Calculated properties

PBEsol run on Mg2Sn2P3Sb (space group C2) finished: V/N = 26.9 A^3/atom